Calculated properties

* a C vacancy with 3 N in place of 3 Si beside it near the interface of SiO2 on the polar faces of 4H-SiC, 3.8 Å into the 4H-SiC from interface 1, the Si face, (0001), of 4H-SiC against SiO2: hybrid DFT (HSE06) (remark: one site in one model; this method missed its lab check) isotropic C-13 hyperfine coupling of the atom with the largest spin density, charge state -2 249.8 MHz